Simulation summary

Pb2ZnO2Cl2 (space group C2/m) was studied in DFT-r2SCAN, where its direction-averaged hole mass mh (harmonic mean) equals 1.073 m_0.
Within DFT-r2SCAN, InGaMgO4 (space group R3m) (+0.8% biaxial strain in the (0001) plane) is found to have a mean atomic volume of 11.8 Å3/atom.
Co3NiGa2 (space group P-3m1) was studied in DFT-r2SCAN, where its ΔHf equals -0.12 eV atom⁻¹.
B2 CoGa (space group Pm-3m) (+1.2% [001] uniaxial strain) was studied in DFT-HSE06, where its calculated Eg equals 0.00 eV.